Computed values

H3O⁺-assisted hydrolysis of Si(GeH3)(OH)2–GeH3 (a cluster mimicking SiGe) at the Si–Ge bond in water (adduct-free direct pathway, 1 M etchant, 3 added explicit waters) was studied in LC-ωPBE-D3(BJ)/SMD//B3LYP-D4 (remark: this method missed its lab check; the change with temperature is unreliable; probably too high, as the hydronium must stay beside the bond; ωB97M-V's barriers for Ge and SiGe are far above those from measured etch rates), where its log₁₀(k_TST/s⁻¹) per bond (80 °C, [etchant] = 1 M) equals -9.6 and its log₁₀(k_TST/s⁻¹) per bond (160 °C, [etchant] = 1 M) equals -7.6.

Within r²SCAN+rVV10, a single Cu adatom on Ru(10-10) (remark: this method missed its lab check on barriers; the slab's magnetism may be an artefact) is found to have a minimum activation energy for surface diffusion by hopping of 0.278 eV and an activation energy for adatom hopping in the second easiest direction of 0.856 eV.

Within r²SCAN+rVV10, a Ru atom (in C7H10Ru; bonded to H and 5 C, and to 2 Si of the surface) of the adsorbed product of the step Si-H* + Ru(EtCp)(dmpd) → Si-Ru(EtCp)* + Hdmpd (dmpd = 2,4-dimethylpentadienyl) on Si(100)-(2×1), with one H on each dimer atom (coverage 0.85 per nm²) (remark: the product may have lower forms) is found to have a bond length d(Ru-H) of 1.72 Å, a shortest Ru–C bond length of 2.12 Å, a distance from Ru to its farthest bonded C neighbor of 2.21 Å, a minimum adsorbate–substrate bond length d(Ru–Si) of 2.41 Å, a longest Ru–Si bond length to the surface of 2.50 Å and a height relative to the topmost heavy atom of the surface before adsorption of 2.1 Å.

Within HSE06 (relaxed in HSE06), amorphous indium zinc oxide (In:Zn = 2:1 in atomic ratio) with interstitial hydrogen (site mean) (remark: a learned potential made the glass; not checked against measurements; only 9 of 32 sites gave a value; in r2SCAN it would probably ionise first at most sites; a larger cell would probably lower r2SCAN's barrier at most sites) is found to have an Ea,min of the single hop from H on metal to hydroxyl, q = -1 of 1.23 eV.

Within optB88-vdW//rev-vdW-DF2, WCl5(a) + BH2(a) → WCl4(a) + BH2Cl(a) on a W(110) surface (remark: this method puts whole depositions too far uphill) is found to have a surface reaction energy ΔE, each adsorbate in its own cell of -0.05 eV.

a short-circuited Al(111)/wurtzite Al0.67Sc0.33N(0001)/Al(111) capacitor (8 cation planes thick, ordered alloy with zigzag chains of the rarer cation, fcc Al strained to fit the film, abrupt single-domain model, with 1 N added for each outermost cation at its top interface, polarized toward the top interface) was studied in LDA on r²SCAN+rVV10 geometries (remark: not checked against measurements; an electrode reconstructed; an electrode reconstructed in the reference capacitor; includes any change in the interface's reconstruction), where its uncorrected N incorporation energy at the stoichiometric interface, referenced to N2 at 0 K equals -2.62 eV per N added.

Within r²SCAN ΔSCF, an O atom (bonded to 1 Si at 1.61 Å and 1 Ru at 1.99 Å with an angle of 121°; 2.0 Å into the amorphous SiO2 from the electrode's outer plane) in a stack of amorphous SiO2 sandwiched between Ru(0001) electrodes with 1.1 additional O atoms/nm² (remark: atoms' shifts narrowly missed their lab check; one small model of the interface; the shift's zero is unsure by a few tenths of an eV) is found to have an O 1s binding energy shift relative to the average in amorphous SiO2 at 3 to 5.5 Å from the metal of -2.70 eV.

Within rev-vdW-DF2, an ordered monolayer of the carboxylic acid C12H24O2 (R-COOH → RCOO* + H*, R = undecyl, H* on a surface anion) on HfO2(001) (monoclinic, clean surface) (areal density 3.79 nm⁻², 1-molecule supercell) (remark: not checked against measurements; includes a rearrangement of the surface) is found to have an energy of reaction per attached molecule starting from the unfunctionalised substrate and the gas (negative if downhill) of -3.24 eV and a reaction energy per unit area relative to the uncoated surface and gas-phase molecules (negative = favorable) of -12.3 eV/nm².